DFT results

| compound | symmetry | case | theory | V/N [A^3/atom] |
|---|---|---|---|---|
| Sn₂Si₄C₅Ge | Pm | -1% uniaxial strain along [100] | PBE | 14 |